DFT results

gaseous Se(SMe)2⁻, doublet, anion of: bis(methanethiolato)selenium / ωB97X-D3(BJ) / shortest distance from the central selenium atom to a ligand sulfur atom 2.382 Å / longest Se–S distance from the central atom to a ligand 2.398 Å / S–Se–S angle 144 deg